Simulation summary

formula & symmetry & method & result & measured \\
\hline
LiAgSn$_{2}$Cl$_{6}$ & R3, no. 146 & r²SCAN+rVV10 & electron density-of-states effective mass 4.3 m_e; electron effective density of states (Nc) at 300 K 2.2e+20 per cm³; gap to the next-higher conduction band 0.26 eV; hole effective mass 5.8 m_e; hole DOS effective mass 12 m_e; N$_{V}$ (300 K) 1e+21 per cm³ & - \\
ZnS (zinc sulphide) & P3m1, no. 156 & r2SCAN & electron density-of-states effective mass 0.20 m_e; electron effective density of states (Nc) at 300 K 2.3e+18 per cm³; gap to the next-higher conduction band 0.01 eV; hole effective mass 1.4 m_e; hole DOS effective mass 1.9 m_e; N$_{V}$ (300 K) 6.7e+19 per cm³ & ZnS (phase not stated): hole mass = 0.59 m_e \\
LiScPaSe$_{4}$ & Imma, no. 74 & r²SCAN+rVV10 & electron density-of-states effective mass 1.2 m_e; electron effective density of states (Nc) at 300 K 3.5e+19 per cm³; spacing of the two lowest conduction bands in the spin channel of the CBM 0.00 eV; hole DOS effective mass 23 m_e; N$_{V}$ (300 K) 2.7e+21 per cm³; VB1–VB2 splitting in the spin channel of the VBM 0.00 eV & - \\
PrPoCl & P4/nmm & r²SCAN+rVV10 & electron density-of-states effective mass 0.45 m_e; electron effective density of states (Nc) at 300 K 7.5e+18 per cm³; gap to the next-higher conduction band 1.00 eV; hole effective mass 0.37 m_e; hole DOS effective mass 0.87 m_e; N$_{V}$ (300 K) 2e+19 per cm³ & - \\